We ran r2SCAN+rVV10 on non-polar orthorhombic (Pbcn) HfO2 with C on 1.56% of the anion sites and compensating vacancies on 1.56% of the O sites (stress-free, Hf32CO62 cell) and found that its unit-cell volume per cation site is 35.96 Å3.

We ran PBE0-D3(BJ)//ωB97X-D3(BJ) on the gas-phase dissociative electron attachment e⁻ + Ni(Me-amd)2 → Ni(Me-amd) + Me-amd⁻ (Me-amd: N,N'-dimethylacetamidinato) (remark: not checked against measurements) and found that its reaction threshold energy from thermochemistry at 0 K is 1.99 eV.

When Br/WSi₂(112) (adatom, Si-terminated tetragonal substrate, preadsorbed Si at 14.5 nm⁻²) (1.24 nm² cell) is calculated with optB88-vdW//rev-vdW-DF2 (remark: the same calculation in rev-vdW-DF2 missed its lab check on clean surfaces; the search may have missed a lower arrangement of the layer), the adsorption energy (negative values indicate binding) is -3.30 eV and the adsorption energy penalty vs. the clean surface (positive = weaker binding) is -0.02 eV.

When a Pb-on-Zr substitution in m-zirconium dioxide (charge +1, spin 1/2, about C1 symmetry, nucleus: Zr with 7 O at 2.08 to 2.23 Å, 2.08 Å from the atom with the most spin) is calculated with r2SCAN on HSE06 geometries (remark: the isotropic part lacks core polarization; in a test radical the isotropic part was over 25% off the all-electron value), the ⁹¹Zr anisotropic hyperfine coupling constant b (A∥ = a + 2b) is -0.59 MHz.

We ran rev-vdW-DF2 on an ordered monolayer of the carboxylic acid C12H25NO2 (R-COOH → RCOO* + ½ H2, R = 11-aminoundecyl) on bare Pt(111) (4.28 molecules per nm², 2 per cell) and found that its count of tail torsion angles in the gauche state is 0 per cell, its mean molecule–substrate bond count is 2 per molecule and its average distance from the adsorbate's O to the surface Pt atoms it is bonded to is 2.12 Å.

We ran r²SCAN on Ru-for-Si substitution at the CSL interface of tetragonal WSi₂(110) and TiN(111) (Ti-terminated) (most stable site, one solute atom per 0.71 nm², matched at 4:9 surface cells, rotated by 0.2°, TiN strained by 1.2% and 0.4%) (remark: an idealized interface, with no sites tried inside the TiN) and found that its shortest Ru–W interatomic distance involving the solute is 2.55 Å, its shortest Ru–Ti interatomic distance involving the solute is 2.59 Å, its shortest Ru–Si interatomic distance involving the solute is 2.60 Å, its shortest Ru–N interatomic distance involving the solute is 3.30 Å, its Bader charge on the Ru solute atom is -0.88 e and its Hirshfeld magnetic moment on the Ru solute atom is 0.00 μB.

We ran r2SCAN with semicore states on an O atom (bonded to 2 In, 1 Ga and 1 Zn at 1.86 to 2.39 Å) in amorphous In-Ga-Zn oxide (In:Ga:Zn = 2:3:1) (defect-free, quenched sample 4) (remark: such values missed their lab check; a learned potential made the glass) and found that its ¹⁷O C_Q is 3.53 MHz.

We ran RPBE//r2SCAN+rVV10 on the reaction HfCl3* + F* → Hf vacancy + HfFCl3(g) at a top Hf atom (originally bonded to 6 F; already out on the surface, 6.3 Å from its lattice site) on m-HfO₂(-111) fluorinated to 18.3 F per nm² (in a rebuilt form of the surface, 1.31 nm² cell) (remark: not checked against measurements; the surface has many rebuilt forms, and lower ones may exist; the surface is metastable, as it has a lower form) and found that its ΔE_des of the etch product is 0.57 eV.

We ran rev-vdW-DF2 on Al(CH₃)ClF adsorbed on Al-terminated D023-ZrAl₃(110) (remark: this method missed its lab check) and found that its adsorption energy (negative values indicate binding) is -1.99 eV and its E_form (ref. Al(s), CH₄(g), HCl(g), HF(g), H₂(g)) is -3.78 eV.

We ran rev-vdW-DF2//r2SCAN+rVV10 on initially bare rutile SnO2(110), after replacing 3.1 O per nm² by S (1.29 nm² cell) (remark: sensitive to the slab's thickness) and found that its vacuum potential energy step change from the unmodified surface, relative to the deep-slab potential is -0.29 eV.

We ran transition-state theory on RPBE on a single Zr adatom at a close-packed step of fcc Co(100) (remark: the same calculation in r2SCAN+rVV10 missed its lab check on barriers; the prefactor is assumed, and may be tenfold off) and found that its interlayer mass-transport rate per path, exchange mechanism, downward, at 25 °C is 10000 s⁻¹, its interlayer mass-transport rate per path, exchange mechanism, downward, at 100 °C is 450000 s⁻¹, its interlayer mass-transport rate per path, exchange mechanism, downward, at 250 °C is 3.4e+07 s⁻¹ and its interlayer mass-transport rate per path, exchange mechanism, downward, at 400 °C is 3.7e+08 s⁻¹.

When an O atom (bonded to 1 In, 1 Ga and 2 Zn; to 1 In and 3 Zn without the defect; 3.43 Å from the defect) at an O vacancy holding one H (charge +1; as H on metal; the missing O was bonded to 4 Zn; nearest metals Zn at 1.9 Å, Zn at 1.9 Å, Zn at 1.9 Å, Zn at 2.2 Å and Ga at 3.4 Å) in a-In–Ga–Zn–O with cation ratio In:Ga:Zn = 5:1:6 is calculated with HSE06 on r2SCAN geometries (remark: such values missed their lab check; a learned potential made the glass), the ¹⁷O C_Q is 2.53 MHz.

When a Cl atom (in ClF, which has no bond to the surface; bonded to F; accepting an H bond from O) of reacted ClF3 (split into ClF2 (on La) and F (on La)) on (0001)-oriented hexagonal La₂O₃ with a hydroxylated surface carrying 10.0 OH sites per nm² (coverage 0.83 per nm²) is calculated with r2SCAN+rVV10 (remark: one of several forms of this termination; the surface is metastable, as it has a lower form; other products may be lower), the bond length d(Cl-F) is 1.74 Å, the H···A distance as acceptor A in O–H···A is 2.24 Å and the height z (z = 0 at the top heavy atom of the adsorbate-free surface) is 1.7 Å.

We ran ωB97M-V/SMD//B3LYP-D4 on the second transition state in the aqueous cleavage of the Si-N bond of Si(NH2)(OH)2-N(SiH3)2 (a cluster model of silicon nitride) by H2F3⁻ (3 further explicit waters, etchant at 1 mol/L, associative path; at this point: Si-F forms and H transfer) and found that its WBI of the Si–N bond to the leaving group is 0.64, its IAO atomic charge at the Si centre is 1.83 e, its leaving N atom charge (IAO) is -1.34 e and its Si-F Wiberg bond order (forming bond) is 0.18.

We ran HSE06 on r2SCAN+rVV10 geometries on tetragonal (P42/nmc) HfO2 with La on 3.12% of the cation sites and H on 1.56% of the anion sites (stress-free, one quasi-random Hf31LaO63H cell) (remark: the same calculation in r2SCAN+rVV10 missed its lab check) and found that its total energy relative to the ferroelectric orthorhombic phase (Pca21) is 77.3 meV per formula unit.

When the aqueous cleavage of the Si-Sb bond of SiF3-SbH2 (a cluster model of antimony-doped silicon) by water (3 further explicit waters, in pure water, associative path) is calculated with ωB97M-V/C-PCM//B3LYP-D4 (remark: this method missed its lab check), the G(reactant complex) − G(separated reactants) at 25 °C is 28.2 kJ/mol, the free energy of TS1 (Si–O formation with H transfer) relative to the isolated reactants at 25 °C is 55.3 kJ/mol, the ΔG(INT1, adduct) at 25 °C relative to separated reactants is 24.3 kJ/mol, the Gibbs free energy of TS2 (Si–Sb bond cleavage) relative to the separated reactants at 25 °C is 56.3 kJ/mol, the G_rel of intermediate 2 after bond scission and attachment of a new group to the center (25 °C, reference: separated reactants) is 43.8 kJ/mol and the Gibbs free energy of TS3 (3 H transfers) relative to the separated reactants at 25 °C is 50.3 kJ/mol.